compound	space group	case	method	remark	result
4H-carborundum	-	Be–S defect pair (BeSi–SC), 4H polytype, charge 0, on the C site with 4 Si at 1.89 Å and the Si site with 4 C at 1.89 to 1.90 Å, atom: Be with 3 C at 1.83 to 1.84 Å and 1 S at 2.12 Å, part of the defect	r²SCAN ΔSCF	such values missed their lab check, which had only other elements	Be 1s core-level shift with respect to Be_Si in the -2 charge state 1.17 eV
wurtzite BeO	P63mc	B on Be's site, charge -1, atom: Be with 4 O at 1.64 to 1.94 Å, 1 B at 1.84 Å and 1 Be at 2.10 Å, 1.8 Å from the defect	HSE06 ΔSCF on r²SCAN geometries	such values missed their lab check, which had only other elements	Be 1s core-level binding energy shift from the defect-free crystal -1.33 eV
gallium monoarsenide	-	Be–O defect pair (BeGa–OAs), charge 0, atom: Be with 3 As at 2.21 Å, part of the defect	r²SCAN ΔSCF	such values missed their lab check, which had only other elements; one k-point can split like atoms by about 0.3 eV	Be 1s core-level shift with respect to Be_Ga in the -1 charge state 0.72 eV
indium monophosphide	-	Be–Se defect pair (BeIn–SeP), charge 0, atom: Be with 3 P at 2.21 Å and 1 Se at 2.47 Å, part of the defect	HSE06 ΔSCF on r²SCAN geometries	such values missed their lab check, which had only other elements; one k-point can split like atoms by about 0.3 eV	Be 1s core-level shift with respect to Be_In in the -1 charge state 0.67 eV